HSE06 predicts that orthorhombic Li2La2Si3 (Cmcm, No. 63) (r2SCAN structure, axes a < c < b) has an average carrier speed at the Fermi level of 5.13 ×10⁵ m/s. ωB97M-V//ωB97X-D3(BJ) predicts that the gas-phase dissociation SiHMe(OEt)2 → SiMe(OEt)2 + H (remark: not checked against measurements) has a bond dissociation energy at 0 K of 4.11 eV. rev-vdW-DF2 gives a MoSe2(bottom)/MoSe2(middle)/WSe2(top) trilayer in AbA BaB AcA registry (sites lettered from the bottom, anions in capitals, strained to a common lattice) (remark: not checked against measurements) a Δz between the facing atomic planes of layers 1 and 2 (bottom layer = 1) of 3.163 Å and a Δz between the facing atomic planes of layers 2 and 3 (bottom layer = 1) of 3.174 Å. r2SCAN predicts that sp²-bonded a-BN with one extra Al atom (charge +1, mean over cells) (remark: the glass is a bond-switching model) has a q_Bader(Al) at the migration saddle of 2.02 e, a total magnetisation at the diffusion saddle point of 0 μB, a closest-atom distance from Al in the transition-state configuration for migration of 1.98 Å and a glass strain energy at the top of the migration barrier of 1.68 eV. rev-vdW-DF2 on r²SCAN+rVV10 geometries gives the reaction Si-O + NH3 → Si-NH2 + H-O of one molecule with one Si-O bond in porous methylated silica glass (SiCOH) containing two CH3 groups per three Si (modeled by Si27C18O45H54) (at one 1.62 Å bond picked as typical, with the attacked Si bonded to 3 O and 1 C, and the leaving O to 2 Si at an angle of 152° to the bond) (remark: barely checked against measurements; the glass is a bond-switching model; probably about 0.2 eV too low, to judge by coupled cluster on molecules) a transition state energy ETS (referenced to the free gas and pristine glass) of 1.52 eV and an activation energy Ea from the lowest-energy pre-reaction state at the bond of 1.88 eV. ωB97M-V//ωB97X-D3(BJ) gives the gas-phase dissociative ionization e⁻ + MgCl(NH2) → Mg(NH2) + Cl⁺ + 2 e⁻ (remark: not checked against measurements) a 0 K thermochemical threshold energy of 17.93 eV. non-spin-polarized r²SCAN+rVV10//rev-vdW-DF2 in VASP predicts that the CHCHCHCCHO* + O* → CCHCHCCHO* + OH* step on the (111) surface of Ir (remark: the same calculation in rev-vdW-DF2 missed its lab check; these minima needn't be the lowest) has an Ea (forward, from the last local minimum before the TS) of 1.264 eV and a barrier of the reverse reaction from the nearest minimum on the product side of the transition state of 1.026 eV. r²SCAN on r²SCAN+rVV10 geometries predicts that an O atom (in C6H20GeHfN3O3; bonded to H and Ge; donating an H bond to N; one of 2 alike) of the adsorbed product of the step Ge-O-H* + Hf(NMe2)4 → Ge-O-Hf(NMe2)3* + HNMe2 (earlier: GeCl4 binds at O-H and loses Cl as HCl, then H2O replaces the grafted group's Cl with OH, releasing HCl (three times)) on α-cristobalite SiO2(101) with 4.9 Q³ silanols/nm² (coverage 0.61 per nm²) (remark: the product may have lower forms) has a ground-state Bader charge of O of -1.26 e, a Bader atomic charge q(O) in the core-hole final state, hole charge counted of -0.76 e, a change in adsorbate Bader electron population from the ground state to the core-hole state (overestimates electron transfer) of 0.14 and an initial-state ΔBE(O 1s) range across like atoms (max − min) of 0.32 eV. RPBE predicts that O at the coincidence interface of Ir(111) with TiN(001) (one solute atom per 1.02 nm², matched at 16:11 surface cells, rotated by 4.3°, TiN strained by 3.6% and 0.3%) (remark: not checked against measurements; an idealized interface, with no sites tried inside the TiN) has an impurity segregation energy from substitutional solution in bulk iridium, energetically most favourable site (negative if bound) of -2.43 eV. DD-r²SCAN gives an As substitutional on O in beta-Ga2O3 (C2/m, No. 12) (on the O site with 4 Ga neighbours at a mean 2.01 Å, net spin 0 μB at charge +3 and 1 μB at charge +2, in a metastable form at charge +2) (remark: it has rearranged away from the named sites; one charge is never the lowest (negative U); from an extrapolated curve; such values missed their lab check) a structural relaxation energy of the q = +2 state from the atomic positions of the q = +3 state of 1.95 eV and a Huang–Rhys factor on the q = +2 potential energy surface, starting from the q = +3 structure of 51. CCSD(T)//ωB97X-D3(BJ) predicts that the gas-phase dissociative electron attachment e⁻ + ZnMeF → ZnMe + F⁻ (remark: not checked against measurements) has a 0 K thermochemical threshold energy of 2.29 eV. ωB97M-V/SMD//B3LYP-D4 gives the reaction of liquid water with Si(GeH3)(SiH3)2-H (a cluster model of SiGe) that breaks the Si-H bond (3 further explicit waters, in pure water, associative path) (remark: this method missed its lab check) a largest free energy barrier at 25 °C measured from the reactants or any preceding minimum of 141.3 kJ/mol and a common logarithm of the transition-state theory (TST) rate per bond per second in pure water at 25 °C of -12.0. HSE06 on r²SCAN+rVV10 geometries gives brookite TiO2 (stress-free, space group Pbca) (remark: not checked against measurements; the brookite cell's phonons weren't tested) a theoretical band gap of 3.88 eV. HSE06-D3(BJ)//r²SCAN+rVV10 gives the reaction OH* + aniline → NHPh* + H2O on amorphous WO3, OH coverage 4.1 nm⁻² (native WOx model) (1.46 nm² cell) (remark: r2SCAN+rVV10 missed its lab check on barriers; from a constrained structure, not a true saddle; one patch of a glass that a learned potential made) a barrier height measured from the adsorbed state of 1.69 eV and a transition-state energy referenced to the reactants at infinite separation of 0.58 eV. r2SCAN predicts that an O atom (bonded to 1 In and 3 Zn; 3.22 Å from the defect) at an O vacancy holding one H (charge -1; as H on metal; the missing O was bonded to 2 In, 1 Ga and 1 Zn; nearest metals Zn at 1.6 Å, Ga at 2.2 Å, In at 2.4 Å, Ga at 3.1 Å and In at 3.3 Å) in amorphous InGaZnO4 (remark: not checked against measurements; a learned potential made the glass; metals trap two of the electrons, and in HSE06 such forms are almost never as stable as charge +1; without the cell's charged background, about 0.2 eV higher per unit of positive charge; with the core hole its sign may differ) has an O 1s BE shift (initial state only) vs. mean O BE of the defect-free film of 0.20 eV and a change in the atom's initial-state O 1s binding energy on introducing the defect of 0.10 eV. LDA gives zinc blende Al0.75Sc0.25N with Si on 12.5% of the cation sites and compensating vacancies on 4.17% of the cation sites (stress-free, one quasi-random Al28Sc12Si6N48 cell) (remark: not checked against measurements) a lattice parameter a of 4.438 Å. r2SCAN predicts that rock-salt MgO has an isotropic on-site force constant of O of 12.7 eV/Å². HSE06 gives a Zr substitutional on Ge in orthorhombic GeSe (remark: a less sure level; less sure for a partly filled d or f shell) a (+2/+1) defect level above the top of the valence band of 0.58 eV, a (+2/+1) defect level below the bottom of the conduction band of 0.78 eV, a (+1/0) defect level above the top of the valence band of 1.25 eV and a (+1/0) defect level below the bottom of the conduction band of 0.12 eV. rev-vdW-DF2 predicts that the reaction Ru(CH2CHCHCH2)(PhEt)* → Ru(cyclo[C(CHCH3)CHCHCHCHCH])(CH2CHCHCH2)* + H* on Ru(10-11) (PhEt: ethylbenzene) (remark: this method puts whole depositions too far uphill; a bond is so stretched that an adsorbate may be little more than its pieces) has a surface reaction energy ΔE, each adsorbate in its own cell of -0.62 eV. r²SCAN with spin–orbit coupling + Boltzmann transport with a constant mean free path gives orthorhombic LaAu (Pnma, No. 62) (r2SCAN structure, axes b < c < a) (remark: not checked against measurements) a transverse ordinary magnetoresistance Δρ/ρ0 (three-axis mean, B × mean free path = 100 T·nm) of 4.4 %, a transverse ordinary magnetoresistance Δρ/ρ0 (three-axis mean, B × mean free path = 1000 T·nm) of 120 %, an ordinary (orbital) longitudinal magnetoresistance averaged over three axes at a field–mean-free-path product of 100 T nm of 1.6 % and an ordinary (orbital) longitudinal magnetoresistance averaged over three axes at a field–mean-free-path product of 1000 T nm of 27 %. harmonic transition-state theory on rev-vdW-DF2 gives the reaction Mo(CH2CHCH2)Cp(CO)2* → Mo(CH2CHCH2)Cp(CO)* + CO* on Mo(110) precovered with 1.7 (Cp) per nm² (1.75 nm² cell) (remark: this method missed its lab check on clean surfaces' barriers; an adsorbed state may be short-lived; may be too fast, as any rise to the separated fragments isn't counted) a log10 kf(200 °C) in s⁻¹ of 8.0, a log10 kf(300 °C) in s⁻¹ of 8.8 and a log10 kf(400 °C) in s⁻¹ of 9.4. r2SCAN predicts that Zr on Ni's site in B2 NiAl (Pm-3m) (remark: not checked against measurements) has a relaxation volume ΔV_rel of 17.2 Å^3, a formation energy sensitivity to equibiaxial tensile strain in the (001) plane, ∂E_form/∂ε of -136 meV/% and a slope of defect formation energy vs. axial tensile strain, uniaxial stress in the [100] direction of -42 meV/%. vdW-DF2 gives SiMe4 adsorbed on TiN(111), with a full layer of O in the places of the next N (coverage 1.08 per nm², intact) (remark: not checked against measurements; an idealized termination) a ΔE_ads (negative means binding) of -0.36 eV. PBEsol predicts that polar orthorhombic (Pca21) Hf0.5Zr0.5O2 with La on 6.25% of the cation sites, Si on 3.12% of the cation sites and compensating vacancies on 1.56% of the O sites (stress-free, one quasi-random Zr15Hf14La2SiO63 cell) has a direction-averaged clamped-strain static permittivity of 25.7, an εaa(0) at fixed strain, a being the long axis of 22.1, a static relative permittivity εr along the b axis at constant strain of 27.7 and a static dielectric constant parallel to the polarization axis c at constant strain of 27.4.